1. 2H-TaS2, +3% strain along the [1-100] axis, no transverse cell relaxation: r2SCAN-L density of states within about 0.2 eV of the Fermi level 0.839 states/eV per atom
2. Mn2NiPt9 [P-3m1], +2.4% (0001) biaxial strain, out-of-plane dimension fixed: v2-sregTM calculated band gap 0.00 eV
3. ordered Zr0.5Ti0.5Te2 [C2/m], uniaxial strain ε = +2.4% along [100]: HSE06+D3(BJ) volume 26.6 Å³/atom
4. BaMg2N2 [P-3m1], at 12 GPa: DFT-PBEsol lowest optical phonon at the zone centre (negative if imaginary) 84.20 cm⁻¹, mean lattice thermal conductivity at 300 K 9.928 W/(m K), lattice thermal conductivity across the c axis at 300 K 11.74 W/(m K), lattice thermal conductivity along the c axis at 300 K 6.304 W/(m K), mean lattice thermal conductivity at 300 K with a single isotope of each element 10.13 W/(m K)